Calculated properties

| crystal | symmetry | system | theory | remark | result |
|---|---|---|---|---|---|
| tetragonal P42/nmc Hf0.5Zr0.5O2 with Ho substituting 6.25% of the cation sites and charge-compensating vacancies on 1.56% of the O sites | - | stress-free, one quasi-random Hf15Zr15Ho2O63 cell | DFT (LDA) | the same calculation in r2SCAN+rVV10 missed its lab check | mean static permittivity (at fixed strain) 38.5; lowest principal static permittivity (at fixed strain) 22.9; middle principal static permittivity (at fixed strain) 43.1; highest principal static permittivity (at fixed strain) 49.6 |
| a-InGaZnO4 functionalized with OH at 6.9 groups/nm² | - | N atom (bonded to 2 C and Zr, and to Ga of the surface; N-C 1.47 Å, N-Zr 2.35 Å, N-surface Ga 2.16 Å) of intact adsorbed ZrCp(NMe2)3, coverage 0.86 per nm² | r2SCAN on r2SCAN+rVV10 geometries | one small patch, and a learned potential made the glass; the surface is metastable, as it has a lower form; at best metastable, as a reacted form is lower | Bader charge of N (ground state) -1.23 e; Bader charge of N (with the core hole, counting its charge) -1.19 e; adsorbate's gain of Bader electrons with the core hole (which overstates the charge transfer) 0.22 |
| SiCl* decomposition to Cl* and Si* over the silicon-terminated (111) facet of C54 TiSi2 | - | - | optB88-vdW//rev-vdW-DF2 | not checked against measurements; the surface itself rearranges | reaction energy (each species adsorbed separately) -0.01 eV |
| 4H-SiC (space group P6₃mc) in which B replaces 2.78% of the C atoms (1.3×10²¹ cm⁻³) | - | periodic array of neutral dopants, site beside 4 Si (quasi-cubic), at the undoped r2SCAN lattice, site symmetry 3m, no spin-orbit coupling | HSE06 on r2SCAN geometries | not checked against measurements; another form is close in energy, and other methods may prefer it; its carriers are neither clearly free nor bound; the valence band edge is ill-defined | shift on doping of the lowest level into which the valence band edge splits (minority spin) -0.205 eV; spectral weight of the lowest level into which the valence band edge splits (minority spin) 55 %; shift on doping of the second-lowest level into which the valence band edge splits (minority spin) 0.736 eV; spectral weight of the second-lowest level into which the valence band edge splits (minority spin) 43 % |
| the gas-phase dissociation Si(O)HMe⁻ → Si(O)H⁻ + CH3 | - | - | ωB97M-V//ωB97X-D3(BJ) | not checked against measurements | dissociation energy at 0 K 2.04 eV |
| adsorbed BI2 on Mo(110) with preadsorbed B at 23.2 atoms/nm² | - | 1.12 nm² cell | rev-vdW-DF2 | this method missed its lab check on clean surfaces | formation energy (against HI(g), BH3(g) and H2(g)) -2.85 eV |
| zinc-blende GaAs | F-43m | As on Ga's site, charge +2, atom: Ga with 4 As at 2.43 to 2.51 Å, 4.1 Å from the defect | HSE06 ΔSCF on r2SCAN geometries | such values missed their lab check, which had only other elements; one k-point can split like atoms by about 0.3 eV | core-level Ga 2p binding-energy shift (relative to the perfect crystal) 0.53 eV |
| gas-phase adduct of RhCl3 with NH3 preceding oxidative addition to form RhH(NH2)Cl3 | - | singlet | ωB97X-D3(BJ) | - | N-H distance (bond that the reaction breaks) 1.02 Å; N-H Mayer bond order (bond that the reaction breaks) 0.94; Rh-N distance (bond that the reaction forms) 1.96 Å; Rh-N Mayer bond order (bond that the reaction forms) 0.80; Rh-H distance (bond that the reaction forms) 2.46 Å; Rh-H Mayer bond order (bond that the reaction forms) 0.03 |
| amorphous GaZnO_x (Ga/Zn = 1/5) | - | Zn atom (bonded to 4 O; 2.86 Å from the defect) at interstitial H (charge +1; as a hydroxyl; nearest metals Ga at 2.3 Å, Zn at 2.6 Å, Ga at 2.7 Å, Zn at 2.9 Å and Zn at 3.1 Å) | LAK on r2SCAN geometries | such values missed their lab check; a learned potential made the glass | quadrupole coupling C_Q of ⁶⁷Zn 6.6 MHz |
| Ge-doped m-HfO2 (P21/c), 25 cat% Ge | - | stress-free, one quasi-random Hf24Ge8O64 cell | DFT (LDA) | not checked against measurements; the monoclinic phase is strongly distorted | mean optical permittivity 4.93 |
| clean Ru(0001) surface | - | tricarbonyl(2,3-dimethylbutadiene)ruthenium adsorbed on a full inhibitor layer of acetic acid (bound by AcOH → C2H3O2* + ½ H2; 7.6 per nm²), less one molecule per cell,, 1.57 nm² cell, gas at 10 Pa | transition-state theory on rev-vdW-DF2//r2SCAN+rVV10 | not checked against measurements; with estimated vibrations | log10 of the equilibrium fractional coverage by the intact molecule, ignoring reactions (250 °C) -11.8 |
| the gas-phase reaction ZrCl3Br → ZrCl2Br + Cl | - | - | PBE0-D3(BJ) | not checked against measurements | bond dissociation enthalpy at 298 K 472.8 kJ/mol; reaction entropy at 298 K and 1 bar 142 J/(mol K) |
| C atom adsorbed on the Rh(111) surface | - | - | r2SCAN+rVV10//rev-vdW-DF2 | the same calculation in rev-vdW-DF2 missed its lab check; the slab's lower magnetic state isn't used | formation energy (against CH4(g) and H2(g)) 1.40 eV |
| polar o-HfO2 with 6.25% of the cations replaced by Ti | - | clamped to the polar phase's (001) plane at -1% biaxial strain, in its own lowest orientation, one quasi-random Hf30Ti2O64 cell | r2SCAN+rVV10 | not checked against measurements | calculated band gap (counting any defect levels) 3.4 eV |
| Cu | No. 225 | Mn-C pair (Mn on Cu's site and interstitial C), 108-site supercell, 1.86 Å apart, sharing 4 host neighbours, C beside 5 Cu | DFT (r2SCAN) | - | magnetic moment of Mn 3.33 μB; magnetic moment of C 0.15 μB |
| Ta | Im-3m | in biaxial tension in (100), equal strains in the plane, free along its normal | DFT-PBEsol | - | mean in-plane true stress (at 8% biaxial strain) 11.9 GPa; mean in-plane true stress (at 10% biaxial strain) 16.1 GPa; mean in-plane true stress (at 12% biaxial strain) 19.9 GPa; mean in-plane true stress (at 14% biaxial strain) 22.6 GPa; mean in-plane true stress (at 15% biaxial strain) 22.3 GPa; mean in-plane true stress (at 16% biaxial strain) 15.4 GPa |
| otherwise H-covered Si(001)-2×1 with rebonded SB steps | - | reaction GeH3SiH3(g) → GeH3* + SiH3* (dissociative adsorption) at two neighbouring rebonded atoms at a step's foot (bare Si and bare Si), 4.73 nm² cell | transition-state theory on HSE06-D3(BJ)//r2SCAN+rVV10 | r2SCAN+rVV10 missed its lab check on barriers | log10 of the rate of crossing the barrier in s⁻¹ (from the gas at 1 Torr, per free site, 400 °C) 4.4; log10 of the rate of crossing the barrier in s⁻¹ (from the gas at 1 Torr, per free site, 600 °C) 3.7; log10 of the rate of crossing the barrier in s⁻¹ (from the gas at 1 Torr, per free site, 800 °C) 3.3; log10 of the rate of crossing the barrier in s⁻¹ (from the gas at 1 Torr, per free site, 1000 °C) 3.1; log10 of the rate constant of crossing the barrier in s⁻¹ (from the adsorbed state, 400 °C) 11.0; log10 of the rate constant of crossing the barrier in s⁻¹ (from the adsorbed state, 600 °C) 11.2 |
| 2H-WS2 | No. 194 | iron interstitial (Fe_i) | DD-RSH-CAM | a lower state may be missing; this method missed its lab check | highest stable charge 2 e; lowest stable charge 0.00 e |
| chlorinated monoclinic HfO2(-111), with 9.2 Cl per nm² | - | reaction Hf* + 4 Cl* + 3 HBr(g) → Hf vacancy + HfClBr3(g) + 3 HCl(g) at a top Hf atom (originally bonded to 4 O and 3 Cl), 1.31 nm² cell | r2SCAN+rVV10 | this method missed its lab check on which materials etch; includes the strain of a crowded layer; may include a rearrangement of the surface | overall reaction energy per atom removed 1.51 eV |
| the gas-phase ligand exchange VCl4 + AlH3 → VHCl3 + AlH2Cl | - | - | ωB97X-D3(BJ) | - | V-H distance (new bond in the first product) 1.58 Å; V-H Mayer bond order (new bond in the first product) 0.96; Hirshfeld charge on the V in the first product 0.35 e; Al-Cl distance (new bond in the second product) 2.10 Å; Al-Cl Mayer bond order (new bond in the second product) 1.18; Hirshfeld charge on the Al in the second product 0.52 e |
| amorphous In-Ga-Zn-O (In:Ga:Zn = 3:1:2) | - | O atom (bonded to 1 In, 1 Ga and 1 Zn; 2.71 Å from the defect) at an O vacancy holding one H (charge -1; as H on metal; the missing O was bonded to 1 In, 1 Ga and 2 Zn; nearest metals Zn at 1.9 Å, Ga at 1.9 Å, Zn at 2.4 Å, In at 3.2 Å and Ga at 3.4 Å) | LAK on r2SCAN geometries | such values missed their lab check; a learned potential made the glass; it may ionize in a larger cell; metals trap two of the electrons, and in HSE06 such forms are almost never as stable as charge +1 | quadrupole coupling C_Q of ¹⁷O 5.18 MHz |
| amorphous SiO2 with 4.1 OH per nm² | - | reaction [C2H3O2]* + Ta(NMe2)5 → NMe2* + [C2H3O2]Ta(NMe2)4 (Ta(NMe2)5 = pentakis(dimethylamido)tantalum) at a full inhibitor layer of acetic acid (bound by AcOH + OH* → C2H3O2* + H2O; 3.4 per nm²), less one molecule per cell,, 1.45 nm² cell | optB88-vdW//r2SCAN+rVV10 | not checked against measurements; an unconfirmed saddle; one patch of a glass that a learned potential made; the slab has a lower form | transition-state energy (relative to the separated reactants) 0.26 eV; activation barrier (from the adsorbed state) 1.39 eV |
| cluster of 5 Mg atoms on the bare (0001) surface of α-Al2O3 | - | lowest flat-lying form | r2SCAN+rVV10 | - | shortest Mg-Mg distance within the cluster 3.22 Å; shortest distance to a surface O atom 2.02 Å; net Bader charge on the cluster 6.82 e; net Hirshfeld spin moment on the cluster 0.0 μB; adhesion energy against the free cluster frozen in this shape (positive if bound) 8.40 eV |
| clean W(110) surface | - | bis(ethylcyclopentadienyl)ruthenium adsorbed on a full inhibitor layer of bis(dimethylamino)dimethylsilane (bound by SiMe2(NMe2)2 → SiC4H12N* + C2H6N*; 1.3 per nm²), 1.48 nm² cell, gas at 10 Pa | transition-state theory on optB88-vdW//r2SCAN+rVV10 | not checked against measurements; with estimated vibrations | log10 of the equilibrium fractional coverage by the intact molecule, ignoring reactions (250 °C) -6.5 |